Simulation summary

With PBE0-D3(BJ)//ωB97X-D3(BJ), we obtain for the gas-phase reaction e + TiOBr → TiBr + O⁺ + 2e (remark: not checked against measurements) a thermochemical threshold at 0 K of 20.60 eV.
With ωB97M-V/SMD//B3LYP-D4 with no outer waters, we obtain for the aqueous conversion of [CoF3(H2O)3] (octahedral, singlet) to [CoF3(H2O)2] (trigonal bipyramidal, quintet) (balanced by liquid water) (remark: not checked against measurements) a Gibbs energy change under standard-state conditions at 25 °C of 2.4 kJ/mol.
With RPA@PBEsol//r²SCAN+rVV10, we obtain for HCl adsorbed on the Mo(110)(2×1)-O surface with O in threefold hollows at 1/2 ML (coverage 0.89 per nm², intact) (remark: not checked against measurements; at best metastable, as a reacted form is lower in r2SCAN+rVV10) an E$_{slab}$+ads − E$_{slab}$ − E$_{ads}$,free of -0.25 eV.
Calculations on a wurtzite GaN(0001) film sandwiched between Ti-terminated TiC(111) electrodes under short-circuit conditions (8 cation planes thick, rock-salt TiC strained to fit the film, abrupt single-domain model) with LDA on r²SCAN+rVV10 geometries (remark: the same calculation in r2SCAN+rVV10 missed its lab check; a band edge is near the Fermi level in r2SCAN+rVV10, so carriers may spill into the film; includes any change in the interface's bonding) yield a change in electron Schottky barrier height on polarization reversal (P away from minus toward the electrode) of -0.79 eV.
Calculations on orthorhombic antipolar Hf$_{0.5}$Zr$_{0.5}$O$_{2}$ (space group No. 61, Pbca) containing lutetium on 12.5% of its cation sites and charge-balancing oxygen vacancies on 3.12% of its O sites (stress-free, one quasi-random Hf14Zr14Lu4O62 cell) with r²SCAN+rVV10 yield an effective coordination number around Lu of 6.6, an average length of bonds to Lu of 2.235 angstrom, an effective coordination number around Hf of 6.7, an average length of bonds to Hf of 2.128 angstrom, an effective coordination number around Zr of 6.6 and an average length of bonds to Zr of 2.140 angstrom.
With DFT (r2SCAN), we obtain for a Zn atom (bonded to 4 O; 3.91 Å from the defect) at interstitial H (charge -1; as a hydroxyl; nearest metals Ga at 2.4 Å, Zn at 2.6 Å, Zn at 2.8 Å, In at 2.9 Å and Ga at 3.0 Å) in non-crystalline In–Ga–Zn oxide with [In]:[Ga]:[Zn] = 4:2:3 (remark: such values missed their lab check; a learned potential made the glass; metals trap two of the electrons, and in HSE06 such forms are almost never as stable as charge +1) a C_Q(⁶⁷Zn) of -13.7 MHz and a quadrupolar asymmetry parameter η$_{Q}$ of 0.69.
With ωB97M(2)//PBE0-D3(BJ), we obtain for the gas-phase reaction GeCl3(O2CH) → GeCl3 + O2CH (remark: not checked against measurements) a bond dissociation enthalpy, ΔH_298 of 381.1 kJ/mol.
With PBEsol ΔSCF on r²SCAN+rVV10 geometries, we obtain for a Cl atom (bonded to W, and to Ru of the surface; one of 2 alike) of intact adsorbed WCl5 on bare Ru(0001) (coverage 0.99 per nm²) (remark: not checked against measurements; at best metastable, as a reacted form is lower) a Cl 2p3/2 binding energy plus the adsorbate-free surface's work function minus the 2p3/2 binding energy of Cl bonded to H in gaseous HCl of -3.26 eV.
With RPBE-D3//r²SCAN+rVV10, we obtain for BCl$_{3}$ on an a-Al$_{2}$O$_{3}$ slab with a surface density of 7.2 F per nm² (coverage 0.90 per nm², reacted: split into BCl2 (on O) and Cl (on Al), 1 B-Cl bond opened) (remark: not checked against measurements; one small patch, and a learned potential made the glass; the surface is metastable, as it has a lower form; other products may be lower) an energy change on reactive adsorption of the gas-phase molecule (negative if exothermic) of -1.82 eV.
Calculations on the reaction Hf* + F* + SiBr4(g) → HfBr* + SiFBr3(g) at the added Hf atom (originally bonded to 6 F) on HfF$_{4}$(100) with a single HfF$_{4}$ unit added (1.52 nm² cell) with r²SCAN+rVV10 (remark: not checked against measurements) yield a reaction energy ΔE for taking up the ligand of -0.28 eV.
Calculations on SrTiO$_{3}$ (space group #221) (cubic perovskite structure, in tension along [100], other stresses relaxed) with HSE06 on r²SCAN geometries (remark: the same calculation in r2SCAN missed its lab check; in r2SCAN the structure is unstable, or nearly so, even before it's strained; earlier instabilities weren't tested) yield a tensile σ$_{ideal}$ (estimated at r2SCAN ε$_{peak}$) of 23.9 GPa.
With HSE06-D3(BJ)//r²SCAN+rVV10, we obtain for the etch step (*Ge)3Ge(OH) + HF(g) → (*Ge)2GeF(OH) + *GeH (HF breaking the Ge-Ge back bond) on H-Ge(111) surface with each top Ge atom singly terminated (1.25 nm² cell) (remark: its k-points omit Γ, so the gap may be too wide) a calculated electronic band gap of the thin slab in the transition structure, with surface states included of 1.72 eV and a calculated electronic gap of the thin slab model with surface-bound products, counting surface states of 1.88 eV.
Calculations on the gas-phase reaction of Co(CH$_{2}$CHCH$_{2}$)(CO)$_{2}$ with HCl giving the oxidative-addition product CoH(CH$_{2}$CHCH$_{2}$)Cl(CO)$_{2}$ with transition-state theory with Eckart tunneling on ωB97M-V//ωB97X-D3(BJ) (remark: this method missed its lab check on rates; may be far slower at low pressure) yield a base-10 logarithm of the high-pressure-limit probability of reaction per collision at 100 °C of -9.1, a base-10 logarithm of the high-pressure-limit probability of reaction per collision at 200 °C of -8.1, a base-10 logarithm of the high-pressure-limit probability of reaction per collision at 300 °C of -7.4 and a base-10 logarithm of the high-pressure-limit probability of reaction per collision at 400 °C of -6.8.
With PBE0-D3(BJ)//ωB97X-D3(BJ), we obtain for the gas-phase ion-pair formation e⁻ + (CH2SiH3)2 → CH2SiH3⁺ (rearranged) + CH2SiH3⁻ + e⁻ (parent molecule: 1,4-disilabutane) (remark: not checked against measurements) a thermochemical threshold at 0 K of 9.53 eV.
With r²SCAN+rVV10//rev-vdW-DF2, we obtain for Ir(acac)(CO)2 adsorbed on Ir(111) precovered with 6.2 CH3 per nm² (1.61 nm² cell, acac: acetylacetonate) (remark: a rough estimate, and no saddle; the path's top lies elsewhere) an energy barrier for the molecule to penetrate the adlayer, relative to the gas phase of 0.01 eV.
With r²SCAN-D4//ωB97X-D3(BJ), we obtain for the gas-phase reaction Al(CH3CH(CH3)O)(CH3)2 + Si(OCH3)(OSiH3)3 → Al(OSi(OSiH3)3)(CH3)2 + CH3CH(CH3)OCH3 (second reactant: a molecular model of a methoxy group; surface modeled: silica) (remark: not checked against measurements; the new group bends back onto the metal, which a surface may not allow) a 298 K reaction enthalpy of -47.8 kJ/mol.
With PBE0-D4//rev-vdW-DF2, we obtain for solid Ca(hmds)2(tmeda) (molecular crystal, space group C2/c, 2 formula units per primitive cell, hypothetical packing copied from the Sr analogue) (remark: the same calculation in rev-vdW-DF2 missed its lab check on differences between like compounds) a vibrationless sublimation energy Δ$_{sub}$E at 0 K of 138.6 kJ/mol, a sublimation enthalpy at 298 K, estimated as the static lattice energy magnitude minus 2RT of 133.7 kJ/mol and a dispersion component (D4) of the static energy of sublimation of 144.1 kJ/mol.
Calculations on H_O in low-density a-InGaZnO$_{4}$ (4.75 g/cm³) (charge 0, with H bonded to Ga at 1.57 Å, In at 2.17 Å, and 2.54 Å from the nearest O) with DFT (r2SCAN) (remark: a learned potential made the glass) yield a Q$_{B}$(H) of -0.41 e.
Calculations on a hydrogen interstitial in 2H-AlN (charge +1, atom: Al with 4 N at 1.83 to 2.09 Å and 3 Al at 2.59 Å, 2.0 Å from the defect) with HSE06 ΔSCF on r²SCAN geometries (remark: such values missed their lab check, which had only other elements) yield an Al 2p core-level binding energy shift from the defect-free crystal of 0.96 eV.
With DFT (r2SCAN), we obtain for polar orthorhombic (Pca21) HfO2 with Mg on 3.12% of the cation sites and compensating vacancies on 1.56% of the O sites ((111) film at -1% biaxial strain, one quasi-random Hf31MgO63 cell) (remark: not checked against measurements) a cell length a of 5.217 angstrom, a b-axis lattice parameter of 5.016 angstrom and a c of 5.052 angstrom.
With PBEsol on r²SCAN+rVV10 geometries, we obtain for perovskite-type SrTiO$_{3}$ co-doped on the Ti sublattice with 1 Al and 1 Ta per 4 formula units (lowest arrangement found, stress-free, space group P4/m, pseudocubic axes a ≤ b ≤ c) (remark: this method missed its lab check) an ε$_{∞}$,aa of 5.28, a high-frequency dielectric constant along b of 5.28 and a clamped-ion dielectric constant in the c direction of 5.43.
Calculations on the reaction MoO2Cl* + H2 → MoHO2* + HCl on TiN(111), with a full layer of O in the places of the next N, and H on one O in three, carrying the product of O-H* + MoO2Cl2 → O-MoO2Cl* + HCl (0.93 nm² cell, gas at 10 Pa) with transition-state theory on optB88-vdW//r²SCAN+rVV10 (remark: not checked against measurements; a structure isn't fully relaxed; with estimated vibrations) yield a log10(k$_{rev}$/s⁻¹) at 250 °C of 8.9 and a log10 of the reactive sticking probability at 250 °C of -18.5.
Calculations on the gas-phase protolysis TiBr4 + (CH3)2NNH2 → Ti(CH3N(CH3)NH)Br3 + HBr with ωB97X-D3(BJ) yield a length of the newly formed Ti–N bond in the first product of 1.83 angstrom, a Mayer bond index for the Ti-N bond formed in the first product of 1.46, a Hirshfeld charge of Ti in the first product of 0.34 e, a H-Br bond length in the second product (bond formed by the reaction) of 1.42 angstrom and a Mayer bond order of the new H-Br bond in the second product of 0.99.
Calculations on oxygen vacancy near the SiO$_{2}$/Si(110) interface (5.5 Å into the amorphous SiO2 from interface 2, at a site bonded to 2 Si) with DFT (r2SCAN) (remark: one site in one model; one charge is only metastable; the same calculation in HSE06 missed its lab check) yield a Fermi energy relative to the Si VBM at which charge states +1 and 0 are equally stable of -1.79 eV.
With DFT (r2SCAN), we obtain for an O atom (bonded to 1 In, 1 Ga and 2 Zn at 1.91 to 2.22 Å) in amorphous In-Ga-Zn oxide (In:Ga:Zn = 5:1:6) (defect-free, quenched sample 1) (remark: such values missed their lab check; a learned potential made the glass) a ¹⁷O quadrupole coupling constant (C_Q) of 1.92 MHz and a quadrupolar asymmetry parameter η$_{Q}$ of 0.71.
With DD-r²SCAN + one-dimensional multiphonon theory with HSE06 coupling, we obtain for rhodium incorporated on the silicon sublattice in beta-Si$_{3}$N$_{4}$ (space group #176) (net spin 1 μB at charge -2 and 0 μB at charge -3, in a metastable form at charge -2) (remark: one charge is never the lowest (negative U); the spin is unsure; a lower electronic state was found; the carrier changes its orbital on the way; one vibration describes it poorly; the repulsion is overstated; such values missed their lab check badly, and real capture can be far faster) an electron-capture cross section of the -2 charge state at 300 K, direct multiphonon process of 1.1e-19 cm².
With r²SCAN+rVV10, we obtain for a free-standing (011) film of 12 cation layers cut from polar orthorhombic (Pca21) HfO2 (polar axis c, with 1 × (OH⁻ added on the positive face and H⁺ added on the negative face) per 37 Å² cell) (remark: not checked against measurements; sensitive to the arrangement of H; the k-mesh can miss a band edge) an electron affinity of the P+ face measured from the bulk E$_{C}$ of 2.57 eV and an electron affinity of the P− face measured from the bulk E$_{C}$ of 1.08 eV.
With r²SCAN with a full core hole, we obtain for an O atom (neighbours Ga at 1.85 Å (which has 4 O), In at 2.06 Å (4 O), In at 2.14 Å (5 O); 2.52 Å from the defect) at an O vacancy (charge 0; the missing O was bonded to 4 In; nearest metals In at 1.8 Å, In at 2.2 Å, In at 2.3 Å, In at 2.5 Å and In at 3.7 Å) in non-crystalline In–Ga–Zn oxide with [In]:[Ga]:[Zn] = 5:1:3 (1 eV broadening, energy scale calibrated to ZnO's measured peak) (remark: not checked against measurements; a learned potential made the glass) a maximum cross-section σ$_{max}$ of the 1st of 3 O K-edge absorption peaks of 0.87 Mb, an O K-edge XAS intensity at the top of peak 2 of 3 (as a cross section) of 0.62 Mb and an O K-edge XAS peak height (absolute cross section, 3rd of 3 peaks) of 0.43 Mb.
Calculations on PH3 adsorbed on bare Cu(111) (coverage 1.14 per nm², intact) with vdW-DF2 (remark: the same calculation in r2SCAN+rVV10 missed its lab check) yield an E$_{slab}$+ads − E$_{slab}$ − E$_{ads}$,free of -0.42 eV.
With PBEsol ΔSCF on r²SCAN+rVV10 geometries, we obtain for a Ta atom (bonded to 5 N, and to 2 Rh of the surface) of intact adsorbed Ta(NMe2)5 on clean Rh(111) (coverage 1.01 per nm²) (remark: not checked against measurements; at best metastable, as a reacted form is lower; less sure for a transition metal in a compound) a core-level Ta 4f7/2 binding-energy shift (relative to Ta bonded to 5 N in gaseous Ta(NMe2)5, after adding the adsorbate-free surface's work function) of 0.43 eV.
Calculations on a free-standing (001) film of 8 cation layers cut from monoclinic (P21/c) ZrO2 (in-plane lattice relaxed, with areas as cut, bare) with r²SCAN+rVV10 (remark: not checked against measurements; the k-mesh can miss a band edge) yield a mean IE of the two faces of 7.71 eV, a mean of the top- and bottom-surface EAs of 3.50 eV and a calculated energy band gap (counting any surface states) of 4.2 eV.
Calculations on Al in place of one Si atom 1.9 Å below the Si-terminated PtSi(011) surface (axes b < a < c) with BEEF-vdW on rescaled rev-vdW-DF2 geometries (remark: the same calculation in rev-vdW-DF2 missed its lab check on pure metals) yield a substitution energy of Al for Si relative to bulk Al and bulk Si of -0.56 eV and a segregation energy E$_{seg}$ with respect to the same type of site at a depth of 5.1 Å (negative if this site is favoured) of 0.26 eV.